Formula & Symmetry & Case & Theory & Remark & Result \\
\hline
Be1 N4 Si2 Zn1 & I$\bar{4}$ & Si-site Al ($\mathrm{Al_{Si}}$), Wyckoff 2d, x = 0, y = 0.5, z = 0.75 & r²SCAN with HSE06 band edges & further charges may be stable & unpaired electrons (charge 0) 1; unpaired electrons (charge -1) 0.00 \\
strontium orthoplumbate (Sr$_{2}$PbO$_{4}$) & Pbam & (010)-oriented surface, outermost layer Sr, subsurface O and, on the other side, outermost layer O, subsurface Pb & r²SCAN & - & mean surface energy 1.17 J/m²; filled surface states above valence top 0.72 eV; empty surface states below conduction bottom 0.78 eV; mean tensile surface stress averaged over directions 0.4 N/m \\
Bi2 O5 Sr2 & P2$_{1}$/m & Bi-site Pb ($\mathrm{Pb_{Bi}}$), 2e (0.62, 0.25, 0.04) & r²SCAN with HSE06 band edges & further charges may be stable & unpaired electrons (charge 0) 1; unpaired electrons (charge -1) 0.00 \\
β-Ga2O3 & C2/m & Zn on Ga's site next to Zn on Ga's site & PBE0 & - & binding energy (positive if they attract) (Zn_Ga(0) + Zn_Ga(0) → Zn_Ga–Zn_Ga(0)) 0.70 eV; binding energy (positive if they attract) (Zn_Ga(-1) + Zn_Ga(0) → Zn_Ga–Zn_Ga(-1)) 0.35 eV; binding energy (positive if they attract) (Zn_Ga(-1) + Zn_Ga(-1) → Zn_Ga–Zn_Ga(-2)) -0.38 eV \\
B1 Rb1 S3 & P2$_{1}$/c & vacancy on the S sublattice ($\mathrm{V_{S}}$), Wyckoff 4e, fractional coordinates (0.31, 0.6, 0.35), defect formation energy minimized over allowed chemical potentials & r²SCAN with HSE06 band edges & further charges may be stable & formation energy with Fermi level at valence band top (charge 0) 0.41 eV \\
monoclinic rubidium tantalate & C2/m & Ta-site W ($\mathrm{W_{Ta}}$), atomic position 4i: 0.26, 0, 0.7 & HSE06 & - & transition level above valence band (+1/0) 3.69 eV; transition level below conduction band (+1/0) 1.44 eV; transition level above valence band (0/-1) 4.85 eV; transition level below conduction band (0/-1) 0.28 eV \\
Co1 Mg5 O6 & C2/m & (111)-oriented surface, outermost layer Mg$_{2}$O$_{2}$, subsurface MgCoO$_{2}$, from the bulk band edges & HSE06 & - & ionization energy 5.15 eV \\
Mn1 O6 Se1 Sr1 & P312 & (11$\bar{2}$0)-oriented surface, outermost layer O, subsurface O and O & r²SCAN+U & - & moment within spheres of topmost atoms (Mn) 2.33 μB \\
Al3 Pt5 & Pbam & (010)-oriented surface, outermost layer Pt, subsurface Al & r²SCAN & - & outer atoms move out from slab middle (Pt) -0.21 Å \\
Gd11Y5O24 & C2 & (110) surface, ending in YO3 over 2 Gd, from the bulk band edges & HSE06 & - & ionization energy 5.56 eV \\
C3 O1 Ti4 & Cmmm & (010)-oriented surface, outermost layer Ti$_{2}$C$_{2}$, subsurface Ti$_{2}$CO & r²SCAN & - & work function 3.88 eV \\
Al1 B6 O18 Sr6 Y1 & R$\bar{3}$ & B-site Be ($\mathrm{Be_{B}}$) & r²SCAN with HSE06 band edges & - & zero phonon line (electron capture at charge 0) 5.43 eV; relaxation energy (electron capture at charge 0) 1.27 eV; mean phonon energy (electron capture at charge 0) 67 meV; lower bound on the Huang Rhys factor (electron capture at charge 0) 19.0; classical barrier to nonradiative capture (electron capture at charge 0) 3.42 eV; emission peak if radiative (electron capture at charge 0) 4.16 eV \\